Within DFT (r2SCAN), Rh₃RuSc₄ (No. 139) is found to have a real part of the dielectric function at 633 nm of -5.7 and an imaginary permittivity ε″ at 633 nm of 11.
Pd₃CuSe₆ (No. 146) was studied in DFT (r2SCAN), where its real part of the dielectric function at 633 nm equals -4.3 and its imaginary permittivity ε″ at 633 nm equals 21.